Within r2SCAN+rVV10, a shorted capacitor of wurtzite Ga0.67Sc0.33N (0001) between CoAl(110) electrodes (8 cation planes thick, ordered alloy with zigzag chains of the rarer cation, CsCl-type CoAl strained to fit the film, abrupt single-domain model, at the interface that the polarization points toward) (remark: not checked against measurements; the electrode is strained by up to 6.6%) is found to have an areal density of contacts between gallium in the film and aluminum in the electrode of 4.7 per nm², a smallest interatomic separation between film-side Ga and electrode-side Al of 2.87 Å, an average Ga(film)–Al(electrode) contact distance of 2.88 Å, an areal density of contacts between scandium in the film and aluminum in the electrode of 9.4 per nm², a smallest interatomic separation between film-side Sc and electrode-side Al of 3.06 Å and an average Sc(film)–Al(electrode) contact distance of 3.21 Å.